Simulation summary

CuPSe3 [C2/m] by r2SCAN+rVV10 → C44 5.6 GPa, C55 5.4 GPa, C66 23.8 GPa, C15 3.2 GPa, C25 -1.7 GPa, C35 0.3 GPa